Calculated properties

## AgAu₅Sn₄Sb₄ (P-1), P = 1 GPa
DFT (PBEsol) results
volume: 23.5 Å³/atom

## Hf₅C₄O (R-3m)
HSE06 hybrid DFT results
density of states within about 0.2 eV of the Fermi level: 0.231 states/eV per atom

## CoTi₂Cu₂ (P-3m1)
MACE-MPA-0 (machine-learned potential) results
remark: without LO-TO splitting
highest zone-center phonon: 238 cm-1

## RbO₄Cl (P4₂/nmc), using the CsO₄Cl cell parameters
DFT (PBEsol) results
theoretical band gap: 5.35 eV